Computed values

We ran HSE on Hf3Zr3RuBi2 (P-62m) and found that its N(E) within ~0.2 eV of EF is 0.552 states/eV per atom.